Calculated properties

When Ta10Nb3 (P-1) is calculated with HSE06 (remark: doubtful: it includes the strain energy of another functional's geometry), the ΔEf is -0.01 eV atom⁻¹.
When chalcopyrite CuAlSe2 is calculated with r²SCAN, the calculated largest energy gap near the Fermi level is 1.502 eV and the calculated HOMO-LUMO gap is 1.502 eV. In the lab, it shows a band gap of 2.6 eV.
We ran PBEsol on Pb3S2Se (P21/m) and found that its cell volume per atom is 26.6 Å^3/atom.
We ran HSE06 on the Cu3Ge (100) surface (I4/mmm) (14.7 Å thick film) and found that its calculated band gap Eg is 0.00 eV.
When a neutral Ba vacancy (V(Ba)) in BaHfAs2 (P63/mmc) (32-atom host supercell, chemical potentials taken from the elemental phases) is calculated with PBEsol, the defect formation enthalpy ΔHf is 3.50 eV.
We ran PBEsol on a neutral Co vacancy (V(Co)) in Sr2CoWO6 (P21/c) (supercell size: 40 atoms) and found that its density of states N(E) averaged over approximately EF ± 0.4 eV is 0.258 states/eV per atom, its DOS spin polarization near EF is -66.78 %, its total magnetization of the cell is 7.045 μ_B and its highest spin magnetic moment among all atomic sites is 2.745 μ_B.
When Zr at the Sc position (Zr(Sc)) in ScBr2I (C2/m) (on 1 of 8 sublattice sites) is calculated with TM (remark: doubtful: it includes the strain energy of another functional's geometry), the substitution energy E_sub is 1.73 eV.
When the (11-20) surface of HgInPSe (R3m) (6.3 Å film) is calculated with HISS, the calculated band gap Eg is 2.01 eV.
We ran r²SCAN+D4 on MgAgCu2 (I-4m2) and found that its density of states N(E) averaged over approximately EF ± 0.2 eV is 0.285 states/eV per atom and its mean magnitude of the group velocity on the Fermi surface is 11.86 10⁵ m/s.
We ran HSE06 on neutral antisite As on the Ga sublattice (As(Ga)) (site 1 of 2) in ordered In0.25Ga0.75As (Pmm2) (32-atom host supercell, chemical potentials taken from the elemental phases) (remark: doubtful: it includes the strain energy of another functional's geometry) and found that its defect formation enthalpy ΔHf is 2.46 eV.
We ran PBEsol on the Ti5Ru (10-10) surface (P63/mmc) (14.1 Å thick film) and found that its E_vac − EF is 3.88 eV.
We ran PBEsol+DMFT on CaTi2O4 (Cmcm) and found that its largest screened d-shell local moment in the paramagnetic phase is 0.232 μ_B and its maximum short-time (τ = 0) d-shell moment is 1.335 μ_B.
When a (110) film of Rb2MnCu2Te4 (about 8 Å thick (on the ordered crystal's own axes), with S for the outermost Te) is calculated with r²SCAN, the highest spin magnetic moment among all atomic sites is 3.545 μ_B.
When Pd at the Co position (Pd(Co)) in CoSn2 (I4/mcm) (on 1 of 8 sublattice sites) is calculated with r²SCAN, the a-axis length is 6.341 Å, the c-axis lattice parameter is 5.483 Å, the mean distance between the dopant and its 10 nearest neighbours is 2.800 Å and the relative variation of the volume per atom is 1.986 %.
We ran PBEsol on Zr2CoS4 (Cm) and found that its closest atom–atom distance is 2.123 Å.
We ran PBEsol on Co2WSi2 (Fmmm) and found that its calculated band gap Eg is 0.00 eV.
When the Rh2InP (100) surface (Pmmn) (3.5 Å thick film) is calculated with HSE06 (remark: doubtful), the density of states N(E) averaged over approximately EF ± 0.2 eV is 0.258 states/eV per atom.
When In6HgTe4 (P-1) is calculated with PBEsol, the ΔEf is -0.16 eV atom⁻¹.
We ran r²SCAN+rVV10 on CsTiTeSe (Cc) and found that its magnetic moment per atom is 0.25 μB/atom.
When a sheet of Mn3PtS8 (R-3m) (1 layer) is calculated with rVV10, the magnetic moment per atom is 0.75 μB/atom.
We ran HSE06 on a neutral C vacancy in Sm3AlC (Pm-3m) (40-atom cell, from the pure elements) (remark: doubtful: it includes the strain energy of another functional's geometry) and found that its defect formation enthalpy ΔHf is 0.70 eV.
We ran PBEsol on the EuIrSn2 (001) surface (Cmcm) (3.7 Å thick film) and found that its mean NN distance is 2.739 Å, its z_max − z_min of the slab's atomic positions is 3.039 Å and its closest atom–atom distance is 2.689 Å.
When a neutral Ge vacancy (V(Ge)) (next to 2 Ge and 2 Sn) in ordered Sn0.25Ge0.75 (Cmcm) (Ge-rich limit, 32-atom supercell) is calculated with PBEsol, the defect formation enthalpy ΔHf is 1.57 eV.
We ran HSE06 on HgIn4P4S (R3m) and found that its calculated band gap Eg is 1.13 eV.